Simulation summary

| crystal | space group | system | method | remark | magnetization M [Bohr magnetons per atom] |
|---|---|---|---|---|---|
| V2AlB2 | Cmmm | - | DFT (LDA) | - | 0.10 |
| GdTlS2 | R-3m | - | PBEsol+SOC | - | 1.74 |
| PbCr2O5 | P2_1/m | - | hybrid DFT (HSE06) | not the ground state | 0.00 |
| Fe2Pd3Ni3 | Pmmm | - | vdW-DF-cx | - | 1.15 |
| Fe2Ir4Cu3 | C2/m | - | DFT (r2SCAN) | - | 0.76 |
| Hf4Fe3Rh | P4/mmm | - | TASK | - | 0.37 |
| Cr3PtAu4 | P2/m | +2.4% [100] uniaxial strain | DFT-PBEsol | - | 0.00 |
| Na2RuBr6 | R-3 | on the lattice of Ag2RuBr6 | optPBE-vdW | - | 0.22 |